Calculated properties

AgTaO(SeO3)2 in Cmcm by r²SCAN+rVV10 => formation energy -1.50 eV per atom
Th3RhIr2Sn3 in P-6m2 by r2SCAN => formation energy -0.79 eV per atom
Na2TiCl6 (sodium hexachlorotitanate) in P-31m by r²SCAN+rVV10 => formation energy -2.00 eV per atom
In2Bi in P63/mmc by r²SCAN+rVV10 => formation energy 0.02 eV per atom
rhombohedral BiAlO3 by r2SCAN => formation energy -2.26 eV per atom
VCoNi2 in Cmcm by r2SCAN => formation energy -0.16 eV per atom
MgAl2Te4 in R-3m by vdW-DF3-opt2 => formation energy -0.53 eV per atom
GeSe in P63mc by r²SCAN+rVV10 => formation energy -0.12 eV per atom [experimental value: GeSe (Pnma): formation enthalpy -50.3 kJ/mol (298.15 K, fluorine combustion calorimetry)]
ReOsIr2 in Pmma, no spin by r2SCAN => formation energy -0.15 eV per atom
rhombohedral lead scandium niobate in R3 by r2SCAN => formation energy -2.53 eV per atom
Ba3Cd2Zn4O9 in C2/m by r2SCAN => formation energy -1.93 eV per atom
TiNb7B8S8 in R3m by r2SCAN => formation energy -1.06 eV per atom